Simulation summary

According to GGA-PBEsol, TiTaC2 in No. 123 has a crystal density of 10.04 g/cm3, a nearest-neighbor distance averaged over all atoms of 2.182 angstrom, an a-axis lattice constant of 3.097 angstrom, a lattice parameter c of 4.363 angstrom and an average Ta-site bond length (6 nearest neighbors) of 2.187 angstrom. At the r²SCAN level, PbMgS2 in No. 156 shows a crystal density of 4.359 g/cm3, a nearest-neighbor distance averaged over all atoms of 2.544 angstrom, an a-axis lattice constant of 4.081 angstrom, a lattice parameter c of 7.809 angstrom and an average Mg-site bond length (4 nearest neighbors) of 2.470 angstrom. According to GGA-PBE, LiCuIn2Te4 in I-4 has a crystal density of 5.173 g/cm3, a nearest-neighbor distance averaged over all atoms of 2.690 angstrom, an a-axis lattice constant of 6.371 angstrom, a lattice parameter c of 12.82 angstrom and an average Te-site bond length (4 nearest neighbors) of 2.768 angstrom. According to PBE+D3(BJ), ScSb3Se2Te4 in No. 6 has a crystal density of 6.182 g/cm3, a nearest-neighbor distance averaged over all atoms of 2.869 angstrom, an a-axis lattice constant of 7.216 angstrom, a unit-cell parameter b of 4.132 angstrom, a lattice parameter c of 10.02 angstrom and a β angle of the conventional unit cell of 104.2 degrees. At the GGA-PBE level, Nb3AlC2 in P63/mmc shows a crystal density of 6.755 g/cm3, a nearest-neighbor distance averaged over all atoms of 2.306 angstrom, an a-axis lattice constant of 3.123 angstrom, a lattice parameter c of 19.19 angstrom and a Nb-site bond distance averaged over the first neighbor shell of 2.209 angstrom. According to GGA-PBEsol, MoTaW2 in No. 35 has a crystal density of 16.70 g/cm3, a nearest-neighbor distance averaged over all atoms of 2.718 angstrom, an a-axis lattice constant of 3.171 angstrom, a unit-cell parameter b of 4.514 angstrom, a lattice parameter c of 8.956 angstrom and an average Mo-site bond length (14 nearest neighbors) of 2.929 angstrom. According to GGA-PBEsol, Bi2YLuO6 in No. 156 has a crystal density of 9.226 g/cm3, a nearest-neighbor distance averaged over all atoms of 2.286 angstrom, an a-axis lattice constant of 3.695 angstrom, a lattice parameter c of 11.84 angstrom and an average Bi-site bond length (7 nearest neighbors) of 2.459 angstrom. At the PBE+D3(BJ) level, BiGaTa2Se8 in P2 shows a crystal density of 7.152 g/cm3, a nearest-neighbor distance averaged over all atoms of 2.545 angstrom, an a-axis lattice constant of 5.879 angstrom, a unit-cell parameter b of 7.922 angstrom, a lattice parameter c of 6.345 angstrom and a β angle of the conventional unit cell of 91.56 degrees.